First-principles data

Within phonons alone in r2SCAN, at 300 K, rhombohedral Sc2PS (R-3m, no. 166) is found to have an electron λ_mfp (300 K, r2SCAN) of 9.4 nm.